DFT results

C18H16BrN in P-1 was studied in r²SCAN+rVV10, where its first-order pressure coefficient of the electronic gap equals -110 meV/GPa, its calculated V(dE_g/dV) equals 1.22 eV, its calculated change in the smallest direct energy gap per unit volumetric strain equals 0.96 eV and its bulk modulus equals 11.1 GPa.
Ba2Sr5Mg in Pbam was studied in DFT-r2SCAN, where its formation enthalpy equals 0.00 eV/atom.